First-principles data

Q: What does r2SCAN give for Sc3AgAu2 [P-3m1]?
A: The avg. Bader charge (Sc) is 1.63 e, the avg. Bader charge (Ag) is -1.17 e and the avg. Bader charge (Au) is -1.86 e.